Simulation summary

We ran DFT (PBEsol) on rhombohedral Pt₄Ag (R-3m) and found that its formation energy is 0.00 eV per atom.
When ScSnTe (P4/nmm) is calculated with DFT-LDA, the electronic DOS in a window of about ±0.2 eV centered on the Fermi energy is 0.496 states/eV per atom, the shear modulus (VRH average) is 42.75 GPa, the isotropic Young's modulus in the Voigt–Reuss–Hill (VRH) scheme is 107.3 GPa, the elastic tensor component C11 is 136.2 GPa, the elastic tensor component C12 is 64.79 GPa and the elastic tensor component C13 is 33.81 GPa.
We ran r2SCAN meta-GGA on a Cd atom occupying an Al lattice site (Cd_Al) (next to 4 Co and 4 Ni) in orthorhombic CoNi₃Al₄ (Pmmm) (1 of 16 replaced) and found that its electronic DOS in a window of about ±0.4 eV centered on the Fermi energy is 0.505 states/eV per atom.
When monoclinic ordered MgSe₀.₄S₀.₄Te₀.₂ (Cm) is calculated with DFT (PBEsol), the volume is 20.2 Å³ per atom.
We ran r2SCAN meta-GGA on In2HfO5 (Cmcm) and found that its effective mass of electrons is 0.34 m₀.
When a neutral Mo vacancy in W3Mo (C2/m) (32-atom cell) is calculated with r2SCAN meta-GGA, the electronic DOS in a window of about ±0.4 eV centered on the Fermi energy is 0.477 states/eV per atom.
When monoclinic Pd₅Au₂Zn₂ (100) (C2/m) (11.2 Å slab) is calculated with HSE06 hybrid DFT, the E_vac − EF is 4.69 eV.
We ran HISS on a Mg atom occupying a Zn lattice site (Mg_Zn) in monoclinic Cu₂ZnAl₂ (P2/c) (1 of 6 replaced) and found that its electronic DOS in a window of about ±0.4 eV centered on the Fermi energy is 0.187 states/eV per atom.